Simulation summary

Compound & Space group & System & Theory & Remark & Result \\
\hline
Mo2Pt9Cu & P4/mmm & - & r²SCAN + SOC & - & m_orb(Mo) for M ∥ c 0.024 Bohr magnetons; Mo orbital moment for magnetization along the a axis 0.019 Bohr magnetons \\
apatite-type Sr5V3O12Br & - & temp. 300 K & r²SCAN & - & percentage contribution of four-phonon processes to the scattering of heat-carrying phonons 14; off-diagonal contribution to lattice thermal conductivity in percent 47 \\
Ga2SiS & I-42d & Mn on Ga's site, in the growth that favours it most & r²SCAN with HSE06 band edges & further charges may be stable & ΔHf (EF = E_VBM + Eg/2) 1.28 eV \\
Ag3OsI2Br6 & C2/m & 189Os Mössbauer spectrum & r²SCAN+rVV10 & - & signed quadrupole coupling constant (QCC) of Os -8.10 mm/s; osmium electric field gradient (Vzz) -11.4 ×10²¹ V/m²; Os quadrupolar asymmetry parameter ηQ 0.08 \\
La12RuIr6 & R-3 & - & r²SCAN & - & iridium electric field gradient (Vzz) -22.2 ×10²¹ V/m²; Ir quadrupolar asymmetry parameter ηQ 0.71 \\
Rh2IrSe6 & C2/m & 193Ir Mössbauer spectrum & r²SCAN & - & quadrupole splitting (QS) at the Ir site 1.59 mm/s; iridium electric field gradient (Vzz) 9.91 ×10²¹ V/m²; Ir quadrupolar asymmetry parameter ηQ 0.50 \\
Bi (01-12)–PbI2 monolayer interface & - & - & r²SCAN+rVV10 with HSE06 band edges & this method failed a lab check: a barrier's change between two contacts, against spectra & n-type Schottky barrier height -0.194 eV \\
LiTl3Np2S6 & C2/m & - & r²SCAN+rVV10 & - & E_coh 4.39 eV atom⁻¹; crystallographic density Dx 7.00 g/cm^3 \\
Bi6GeTe10 & R-3m & electrons & HSE06 + SOC & - & maximum PF/τ at 300 K 2.8 ×10¹⁰ W/(m K² s); maximum PF/τ at 600 K 7.7 ×10¹⁰ W/(m K² s) \\
TaMnRh2 & I4/mmm & - & r²SCAN + SOC & - & m_orb(Mn) for M ∥ c 0.004 Bohr magnetons; Mn orbital moment for magnetization along the a axis 0.008 Bohr magnetons \\
Fe5Ge & P-3m1 & - & PBEsol & - & majority-spin DOS at EF 0.35 per eV per atom; λ (majority spin) 0.20; transport e-ph coupling strength of majority-spin electrons 0.21 \\
Y4ZnTe & Pnma & - & r²SCAN & - & zinc electric field gradient (Vzz) -2.59 ×10²¹ V/m²; Zn quadrupolar asymmetry parameter ηQ 0.91; magnitude of e²qQ/h at the Zn site 7.65 MHz; Zn NQR frequency ν_NQR (highest line) 2.05 MHz; tellurium electric field gradient (Vzz) -8.75 ×10²¹ V/m²; Te quadrupolar asymmetry parameter ηQ 0.58 \\
Au4GeBi & F-43m & 197Au Mössbauer spectrum & r²SCAN & - & quadrupole splitting (QS) at the Au site -2.87 mm/s; gold electric field gradient (Vzz) -27.1 ×10²¹ V/m²; Au quadrupolar asymmetry parameter ηQ 0.00 \\
SrCaPtGa & Amm2 & - & r²SCAN & - & platinum electric field gradient (Vzz) 23.0 ×10²¹ V/m²; Pt quadrupolar asymmetry parameter ηQ 0.67 \\
ZnWO4 & P2/c & F on O's site, site 4g at 0.28 0.39 0.06, in the growth that favours it most & r²SCAN with HSE06 band edges & further charges may be stable & defect formation energy ΔHD,q (q = 0, EF = EV) 0.66 eV \\
Ti2Ni9Pt & P4/mmm & - & r²SCAN & - & Ti quadrupolar asymmetry parameter ηQ 0.00; magnitude of e²qQ/h at the Ti site 0.244 MHz; Ti NQR frequency ν_NQR (highest line) 0.052 MHz; platinum electric field gradient (Vzz) -3.06 ×10²¹ V/m²; Pt quadrupolar asymmetry parameter ηQ 0.00 \\